With DFT-HSE06, we obtain for CoCu$_3$(11$\bar{2}$0) surface (No. 187) (3.7 Å thin film) a calculated band gap of 0.0 eV.
With HSE06+D3(BJ), we obtain for vanadium(IV) selenide (No. 64) (remark: doubtful) a calculated band gap of 0.4 eV.